First-principles data

Crystal & Case & Method & Shortest bond from adsorbate O to surface W [Å] & Shortest bond from adsorbate C to surface W [Å] & Largest change in C-O bond length on adsorption [Å] & Largest change in C-C bond length on adsorption [Å] & Largest change in C-F bond length on adsorption [Å] \\
\hline
CF3COOH adsorbed on bare W(110) & coverage 0.88 per nm², intact & r2SCAN+rVV10 & 2.13 & 2.20 & 0.234 & -0.020 & 0.017 \\